Calculated properties

Experiment gives RbH (rock salt, Fm-3m) a density of 2.59 g/cm³ (X-ray density). When RbH in P63/mmc is calculated with DFT-r2SCAN, the density is 2.702 g/cm³, the mean distance to the nearest neighbour is 2.988 Å, the lattice constant a is 4.122 Å, the lattice constant c is 7.224 Å and the mean distance from the Rb site to its 6 nearest neighbours is 2.988 Å. When PbZn3S4 in P-43m, #215 is calculated with DFT-r2SCAN, the density is 4.785 g/cm³, the mean distance to the nearest neighbour is 2.430 Å, the lattice constant a is 5.692 Å and the mean distance from the Pb site to its 4 nearest neighbours is 2.754 Å. When CrGe2 in Fmmm, #69 is calculated with DFT-r2SCAN, the density is 8.021 g/cm³, the mean distance to the nearest neighbour is 2.557 Å and the mean distance from Ge to its 14 nearest neighbours is 2.799 Å. We ran DFT-PBEsol on AgInGeTe2S2 in C2 and found that its density is 5.213 g/cm³, its mean distance to the nearest neighbour is 2.423 Å, its lattice constant a is 8.237 Å, its lattice constant b is 10.78 Å, its lattice constant c is 5.921 Å and its β of the conventional cell is 131.9 °. We ran r2SCAN+rVV10 on MnZnTe2 in P-4m2, #115 and found that its density is 5.563 g/cm³, its mean distance to the nearest neighbour is 2.710 Å, its lattice constant a is 4.282 Å, its lattice constant c is 6.114 Å and its mean distance from the Te site to its 4 nearest neighbours is 2.710 Å. We ran DFT-PBEsol on InHgBi2As2 in Pm and found that its density is 9.309 g/cm³, its mean distance to the nearest neighbour is 2.860 Å, its lattice constant a is 5.482 Å, its lattice constant b is 4.088 Å, its lattice constant c is 7.030 Å and its β of the conventional cell is 90.92 °. When K3LaY2Te6 in C2/m, #12 is calculated with DFT-PBEsol, the density is 4.683 g/cm³, the mean distance to the nearest neighbour is 3.179 Å, the lattice constant a is 7.784 Å, the lattice constant b is 13.49 Å, the lattice constant c is 8.511 Å and the β of the conventional cell is 107.8 °. We ran DFT-r2SCAN on MgK2ZnF6 in Fm-3m, #225 and found that its density is 3.621 g/cm³, its mean distance to the nearest neighbour is 2.159 Å, its lattice constant a is 8.027 Å and its mean distance from the K site to its 12 nearest neighbours is 2.838 Å. When In2SbN in P-4m2, #115 is calculated with DFT-PBEsol, the density is 6.430 g/cm³, the mean distance to the nearest neighbour is 2.371 Å, the mean distance from Sb to its 4 nearest neighbours is 2.879 Å and the mean distance from N to its 4 nearest neighbours is 2.201 Å. When Ba2ScTiO6 in Fm-3m is calculated with DFT-r2SCAN, the density is 5.624 g/cm³, the mean distance to the nearest neighbour is 2.173 Å, the lattice constant a is 8.180 Å and the mean distance from the Ti site to its 6 nearest neighbours is 1.975 Å. We ran DFT-r2SCAN on Pb3HgTe4 in R3m, #160 and found that its density is 6.334 g/cm³, its mean distance to the nearest neighbour is 2.991 Å, its lattice constant a is 4.572 Å, its lattice constant c is 57.89 Å and its mean distance from the Pb site to its 4 nearest neighbours is 3.193 Å. When K5CuSbAs in R3m, #160 is calculated with DFT-HSE06, the density is 2.787 g/cm³, the mean distance to the nearest neighbour is 3.071 Å, the lattice constant a is 5.848 Å, the lattice constant c is 27.51 Å and the mean distance from the K site to its first shell of neighbours is 3.925 Å.